{"compound": "LiMnVF6", "space_group": "P42nm", "method": "r2SCAN+rVV10", "ΔHf [eV/atom]": -3.16}
{"compound": "tetragonal NaIrSn4", "space_group": "I4/mcm", "method": "r2SCAN", "ΔHf [eV/atom]": -0.18}
{"compound": "Sc2Ni2AsP", "space_group": "Pmn21", "method": "r2SCAN", "ΔHf [eV/atom]": -1.18}
{"compound": "monoclinic Sr8Ni8O23", "space_group": "Pm", "method": "r2SCAN+U", "ΔHf [eV/atom]": -1.87}
{"compound": "rhombohedral HfMoO4(TeO3)", "space_group": "R3", "method": "r2SCAN+D4", "ΔHf [eV/atom]": -2.29}
{"compound": "cubic CsBaCl3", "space_group": "Pm-3m", "method": "r2SCAN0", "ΔHf [eV/atom]": -2.63}
{"compound": "tetragonal LuRu2Si2", "space_group": "I4/mmm", "method": "r2SCAN", "ΔHf [eV/atom]": -0.93}
{"compound": "orthorhombic Cs2FeCrS4", "space_group": "Imm2", "method": "r2SCAN", "ΔHf [eV/atom]": -1.01}
{"compound": "tetragonal IrPtCu2Zn4", "space_group": "P4/mmm", "method": "r2SCAN", "ΔHf [eV/atom]": -0.32}
{"compound": "monoclinic Li4PdO4", "space_group": "C2/m", "method": "r2SCAN", "ΔHf [eV/atom]": -1.59}
{"compound": "tetragonal Ba2BiF", "space_group": "I4/mmm", "method": "r2SCAN", "ΔHf [eV/atom]": -2.24}
{"compound": "Pr2GeCl2", "space_group": "P-3m1", "method": "PBE", "ΔHf [eV/atom]": -1.66}
{"compound": "LaRh3Si2", "space_group": "P6/mmm", "method": "PBEsol", "ΔHf [eV/atom]": -1.06}
{"compound": "Cs2CuMnF6", "space_group": "P42/mnm", "method": "r2SCAN+U", "ΔHf [eV/atom]": -2.67}
{"compound": "cubic LiCaMn6O8", "space_group": "Fm-3m", "method": "r2SCAN", "ΔHf [eV/atom]": -2.06}
{"compound": "orthorhombic ClO2F3", "space_group": "Imm2", "method": "r2SCAN+rVV10", "ΔHf [eV/atom]": -0.27}
{"compound": "TlBaO2I", "space_group": "Cmcm", "method": "HSE06", "ΔHf [eV/atom]": -1.44}
{"compound": "orthorhombic MnHg", "space_group": "Pnma", "method": "r2SCAN", "ΔHf [eV/atom]": 0.09, "experimental value": "MnHg (Pm-3m): formation enthalpy = -1 kcal/mol"}
{"compound": "triclinic Li3Ni4O8", "space_group": "P-1", "method": "r2SCAN+U", "ΔHf [eV/atom]": -1.36}
{"compound": "tetragonal Cs2Hg6S7", "space_group": "P42nm", "method": "r2SCAN+rVV10", "ΔHf [eV/atom]": -0.47}
{"compound": "hexagonal Nb2NiC", "space_group": "P63/mmc", "method": "r2SCAN", "ΔHf [eV/atom]": -0.31}
{"compound": "HfTa2W2C5", "space_group": "P63/mmc", "method": "r2SCAN", "ΔHf [eV/atom]": -0.44}
{"compound": "fluorite-type CuAl2", "method": "PBE", "ΔHf [eV/atom]": -0.18, "experimental value": "CuAl2 (θ, I4/mcm): formation enthalpy = -40.2 kJ/mol"}
{"compound": "rhombohedral Y2FeAl3", "space_group": "R-3m", "method": "r2SCAN", "ΔHf [eV/atom]": -0.43}